Calculated properties

ordered Ta0.5Nb0.5C in P-6m2, (11-20) face, t_film = 3.7 Å; r2SCAN meta-GGA; workfunction: 3.90 eV
half-Heusler TaFeSb in F-43m, (110) face, t_film = 6.3 Å; DFT (PBEsol) (remark: doubtful); workfunction: 4.28 eV
AuCuSn8 in C222, (010) face, t_film = 18.3 Å; DFT (PBEsol); workfunction: 3.97 eV
RuAl2 in I4/mmm, (110) face, t_film = 8.9 Å; DFT-LDA; workfunction: 4.49 eV
RuB2 in Pmmn, (100) surface, 5.7 Å film; DFT (PBEsol); workfunction: 5.14 eV
CaLi2, thin (10-10)-oriented layer, with a thickness of about 11 Å; BLYP; workfunction: 2.45 eV
RuPt in P-6m2, (11-20) surface, 6.8 Å film; DFT (PBEsol); workfunction: 5.11 eV
PdNiGe in Pmn2_1, (100) face, t_film = 7.8 Å; DFT (PBEsol); workfunction: 4.87 eV
Co, thin (0001)-oriented layer, approximately 8 Å thick, with Pd on the outermost Co sites; DFT (PBE); workfunction: 5.01 eV
Sb, (0001) film, about 15 Å thick, with As for the outermost Sb; DFT (PBEsol) (remark: doubtful); workfunction: 4.95 eV
In2AlP2Sb in I4mm, (100) face, t_film = 3.7 Å; DFT (PBE); workfunction: 3.67 eV
Mo2C in Pbcn, (010) face, t_film = 12.0 Å; DFT (PBE); workfunction: 3.74 eV; vs measured: Mo2C (phase not stated): work function 4.74 eV
FeCoB2 in Pmc2_1, (010) face, t_film = 11.7 Å; DFT (PBEsol); workfunction: 4.77 eV
NbSnPtSe2S4, sheet; optB88-vdW (remark: doubtful); workfunction: 5.13 eV
Cr3B4 in Immm, (100) face, t_film = 4.4 Å; DFT (PBE) (remark: doubtful); workfunction: 4.80 eV; vs measured: Cr3B4 (Immm): work function 3.14 eV (298 K)
D019 Fe3Ge in P6_3/mmc, (0001) face, t_film = 8.3 Å; DFT (PBEsol); workfunction: 4.77 eV